DFT results

Ga-Zn-O in the amorphous phase (Ga:Zn at. ratio 1:5), Ga atom (with a share of the trapped electrons; neighbours O at 1.93, 1.96 and 2.03 Å; nearest metal Zn at 2.43 Å; 2.77 Å from the defect) at interstitial H (charge -1; as a hydroxyl; nearest metals Zn at 2.4 Å, Zn at 2.6 Å, Zn at 2.7 Å, Zn at 2.7 Å and Zn at 2.7 Å) by HSE06 on r²SCAN geometries (remark: such values missed their lab check; a learned potential made the glass; metals trap two of the electrons, and in HSE06 such forms are almost never as stable as charge +1; includes a lasting rearrangement of the glass) => ⁷¹Ga quadrupole coupling C_Q (eQV_zz/h) -29.8 MHz, EFG tensor asymmetry 0.66
amorphous SiO_x network with stoichiometry x = 1.5 (represented by Si₄₄O₆₆), reaction Si-O + HCl → Si-Cl + H-O of one molecule with one Si-O bond, attack on Si bonded to 4 O, cleaving one typical 1.63 Å bond to O that bridges 2 Si at 156° by r²SCAN+rVV10 (remark: this method missed its lab check on reaction energies; the glass is a bond-switching model) => ΔG of reaction at 25 °C, 1 bar per gas 1.44 eV, ΔG of reaction at 400 °C, 1 bar per gas 2.02 eV, ΔG of reaction at 900 °C, 1 bar per gas 2.76 eV